{"formula": "Zn₃Se₂S", "sg": "Imm2", "xc": "r2SCAN", "volume [Å³/atom]": 21.6}
{"formula": "tetragonal PbTiO₃", "case": "neutral Ti self-interstitial, pure-element reservoirs, 30-atom supercell", "xc": "PBE", "defect formation energy [eV]": 0.82}
{"formula": "ScNbAlGaSb₂", "sg": "Cm", "xc": "PBE", "density of states within about 0.4 eV of the Fermi level [states/eV per atom]": 0.424}
{"formula": "WTe₂", "case": "two-dimensional (2D) nanosheet", "xc": "RPBE", "ionization energy [eV]": 4.58}
{"formula": "TiSi", "case": "(001) slab, thickness of about 10 Å, with substitution of the outermost Si by Al", "xc": "PBEsol", "work function [eV]": 4.26}
{"formula": "Sc₃Ga₅BAl₃N₁₂", "sg": "P31m", "xc": "HSE06", "calculated band gap [eV]": 3.55}
{"formula": "Ta₂O₅", "sg": "Pbam", "xc": "r2SCAN", "remark": "doubtful", "lattice constant a [Å]": 5.643, "lattice constant b [Å]": 12.02}
{"formula": "CuPt-type Ga₂AsSb(11-20) surface", "case": "film thickness 8.5 Å", "xc": "optB88-vdW", "remark": "doubtful: it includes the strain energy of another functional's geometry", "surface energy [J/m2]": 0.58}
{"formula": "InGa₂Al₂N₅", "sg": "Cm", "case": "C incorporated on the N sublattice (site 5 of 5), doped with 10% carbon", "xc": "PBEsol", "remark": "doubtful: the moment doesn't fit the electron count, so bands are partly filled on this k-mesh", "net spin moment of the cell [μB]": 0.875, "largest spin moment on one atom [μB]": 0.250}
{"formula": "NaLaZr₂O₆", "sg": "Imm2", "xc": "HSE06", "calculated band gap [eV]": 5.38}
{"formula": "Hf₂Ti₂CN₃", "sg": "R3m", "case": "neutral Hf vacancy (next to 6 N), pure-element reservoirs, 32-atom supercell", "xc": "PBEsol", "defect formation energy [eV]": 3.60}
{"formula": "Zr₃N₂(0001) surface", "sg": "R-3c", "case": "film thickness 7.8 Å", "xc": "PBE", "surface energy [J/m2]": 2.45}
{"formula": "w-BN(10-10) surface", "case": "film thickness 11.1 Å", "xc": "PBE", "mean distance to the nearest neighbour [Å]": 1.515, "distance between the film's outermost nuclei [Å]": 9.474, "shortest distance between two atoms [Å]": 1.393}
{"formula": "4Hc-TaSe₂", "case": "two-dimensional (2D) nanosheet, 3 layers thick", "xc": "LDA", "density of states within about 0.2 eV of the Fermi level [states/eV per atom]": 0.789}
{"formula": "Mg₃Sn", "sg": "Cmmm", "xc": "PET-OMat-S (machine-learned potential)", "bulk modulus [GPa]": 45}
{"formula": "Ti2HfCN2", "sg": "I4/mmm", "case": "(110) surface, 4.4 Å film", "xc": "PBEsol", "remark": "doubtful: it includes the strain energy of another functional's geometry", "surface energy [J/m2]": 1.77}